DFT results

We ran DFT-r2SCAN on Ir5Ta4Zr (P4/mmm) and found that its unscreened plasma frequency is 6.52 eV, its root-mean-square Fermi velocity is 5.81 ×10⁵ m/s, its λ × ρ_0 is 7.35 ×10⁻¹⁶ Ω m², its minimum plasma frequency is 5.83 eV, its highest plasma frequency ω_p in any direction is 6.84 eV and its ρλ product along the best axis is 6.47 ×10⁻¹⁶ Ω m².

When Au4CuGa2 (R-3m) is calculated with DFT-r2SCAN, the unscreened plasma frequency is 7.31 eV, the root-mean-square Fermi velocity is 10.8 ×10⁵ m/s, the λ × ρ_0 is 10.5 ×10⁻¹⁶ Ω m², the minimum plasma frequency is 6.05 eV, the highest plasma frequency ω_p in any direction is 7.86 eV and the ρλ product along the best axis is 9.38 ×10⁻¹⁶ Ω m².

When IrRh2W (Amm2) is calculated with DFT-r2SCAN, the unscreened plasma frequency is 4.38 eV, the root-mean-square Fermi velocity is 3.83 ×10⁵ m/s, the λ × ρ_0 is 10.8 ×10⁻¹⁶ Ω m², the minimum plasma frequency is 4.15 eV, the highest plasma frequency ω_p in any direction is 4.66 eV and the ρλ product along the best axis is 9.15 ×10⁻¹⁶ Ω m².

When BaAuGa (P-6m2) is calculated with DFT-r2SCAN, the unscreened plasma frequency is 4.00 eV, the root-mean-square Fermi velocity is 6.38 ×10⁵ m/s, the λ × ρ_0 is 22.9 ×10⁻¹⁶ Ω m², the minimum plasma frequency is 2.03 eV, the highest plasma frequency ω_p in any direction is 4.68 eV and the ρλ product along the best axis is 17.6 ×10⁻¹⁶ Ω m².

We ran DFT-r2SCAN on GaTmZn (P63/mmc) and found that its unscreened plasma frequency is 4.11 eV, its root-mean-square Fermi velocity is 5.90 ×10⁵ m/s, its λ × ρ_0 is 19.3 ×10⁻¹⁶ Ω m², its minimum plasma frequency is 2.68 eV, its highest plasma frequency ω_p in any direction is 4.67 eV and its ρλ product along the best axis is 16.0 ×10⁻¹⁶ Ω m².

When Ge2Ni9Pt (P4/mmm) is calculated with DFT-r2SCAN, the unscreened plasma frequency is 3.34 eV, the root-mean-square Fermi velocity is 2.03 ×10⁵ m/s, the λ × ρ_0 is 12.2 ×10⁻¹⁶ Ω m², the minimum plasma frequency is 2.98 eV, the highest plasma frequency ω_p in any direction is 3.51 eV and the ρλ product along the best axis is 11.0 ×10⁻¹⁶ Ω m².

We ran DFT-r2SCAN on Co2PdGe2 (P4/mbm) and found that its unscreened plasma frequency is 3.36 eV, its root-mean-square Fermi velocity is 3.39 ×10⁵ m/s, its λ × ρ_0 is 15.4 ×10⁻¹⁶ Ω m², its minimum plasma frequency is 2.93 eV, its highest plasma frequency ω_p in any direction is 4.10 eV and its ρλ product along the best axis is 10.2 ×10⁻¹⁶ Ω m².

We ran DFT-r2SCAN on AsZnZr4 (P4/mcc) and found that its unscreened plasma frequency is 3.13 eV, its root-mean-square Fermi velocity is 3.06 ×10⁵ m/s, its λ × ρ_0 is 16.6 ×10⁻¹⁶ Ω m², its minimum plasma frequency is 2.95 eV, its highest plasma frequency ω_p in any direction is 3.45 eV and its ρλ product along the best axis is 15.7 ×10⁻¹⁶ Ω m².

When Cl8KPu2Sn (P2/m) is calculated with r2SCAN+U, the unscreened plasma frequency is 0.40 eV, the root-mean-square Fermi velocity is 0.74 ×10⁵ m/s, the λ × ρ_0 is 244 ×10⁻¹⁶ Ω m², the minimum plasma frequency is 0.06 eV, the highest plasma frequency ω_p in any direction is 0.68 eV and the ρλ product along the best axis is 88.6 ×10⁻¹⁶ Ω m².

When La6Ru2RhAu (R3) is calculated with DFT-r2SCAN, the unscreened plasma frequency is 2.26 eV, the root-mean-square Fermi velocity is 3.36 ×10⁵ m/s, the λ × ρ_0 is 34.0 ×10⁻¹⁶ Ω m², the minimum plasma frequency is 2.13 eV, the highest plasma frequency ω_p in any direction is 2.50 eV and the ρλ product along the best axis is 28.3 ×10⁻¹⁶ Ω m².

We ran DFT-r2SCAN on Ni7Si2Y3 (R-3m) and found that its unscreened plasma frequency is 3.24 eV, its root-mean-square Fermi velocity is 2.80 ×10⁵ m/s, its λ × ρ_0 is 14.8 ×10⁻¹⁶ Ω m², its minimum plasma frequency is 2.90 eV, its highest plasma frequency ω_p in any direction is 3.81 eV and its ρλ product along the best axis is 10.8 ×10⁻¹⁶ Ω m².

When YMg3Pt (P21/m) is calculated with DFT-r2SCAN, the unscreened plasma frequency is 3.79 eV, the root-mean-square Fermi velocity is 5.00 ×10⁵ m/s, the λ × ρ_0 is 18.9 ×10⁻¹⁶ Ω m², the minimum plasma frequency is 3.33 eV, the highest plasma frequency ω_p in any direction is 4.39 eV and the ρλ product along the best axis is 14.8 ×10⁻¹⁶ Ω m².

We ran r2SCAN+rVV10 on Cu2MnRb2Te4 (C2/m) and found that its unscreened plasma frequency is 2.39 eV, its root-mean-square Fermi velocity is 4.61 ×10⁵ m/s, its λ × ρ_0 is 43.2 ×10⁻¹⁶ Ω m², its minimum plasma frequency is 0.92 eV, its highest plasma frequency ω_p in any direction is 3.54 eV and its ρλ product along the best axis is 21.8 ×10⁻¹⁶ Ω m².

When BaPtSn3 (I4mm) is calculated with DFT-r2SCAN, the unscreened plasma frequency is 4.11 eV, the root-mean-square Fermi velocity is 7.23 ×10⁵ m/s, the λ × ρ_0 is 22.5 ×10⁻¹⁶ Ω m², the minimum plasma frequency is 3.71 eV, the highest plasma frequency ω_p in any direction is 4.29 eV and the ρλ product along the best axis is 21.3 ×10⁻¹⁶ Ω m².

We ran DFT-r2SCAN on Hf2InNTi (P4/mmm) and found that its unscreened plasma frequency is 1.83 eV, its root-mean-square Fermi velocity is 2.65 ×10⁵ m/s and its λ × ρ_0 is 40.8 ×10⁻¹⁶ Ω m².

We ran DFT-r2SCAN on AlFe8TaZr2 (R3m) and found that its unscreened plasma frequency is 2.98 eV, its root-mean-square Fermi velocity is 2.97 ×10⁵ m/s, its λ × ρ_0 is 17.8 ×10⁻¹⁶ Ω m², its minimum plasma frequency is 2.82 eV, its highest plasma frequency ω_p in any direction is 3.06 eV and its ρλ product along the best axis is 16.7 ×10⁻¹⁶ Ω m².